First-principles data

DD-PBE0 on HSE06 geometries run on HfSiO4 (space group I41/amd), N on O's site next to a vacancy of O, charge +2, spin 1/2, about Cs symmetry, nucleus: Hf with 6 O at 2.04 to 2.32 Å and 1 N at 2.20 Å, 2.2 Å from the atom with the most spin finished: Voronoi spin population of the atom = -0.007 electrons
transition-state theory on HSE06-D3(BJ)//r2SCAN+rVV10 run on clean Si(001)-2×1, reaction PH3(g) → PH2* + H* (dissociative adsorption) at neighbouring atoms of two dimers in one row (bare Si and bare Si), 2.36 nm² cell (remark: r2SCAN+rVV10 missed its lab check on barriers; the path was followed in a higher electronic state) finished: log₁₀ of the first-order rate constant for reaction from the adsorbed state, in s⁻¹, at 400 °C = 9.2, log₁₀ of the first-order rate constant for reaction from the adsorbed state, in s⁻¹, at 600 °C = 10.0, log₁₀ of the first-order rate constant for reaction from the adsorbed state, in s⁻¹, at 800 °C = 10.5, log₁₀ of the first-order rate constant for reaction from the adsorbed state, in s⁻¹, at 1000 °C = 10.8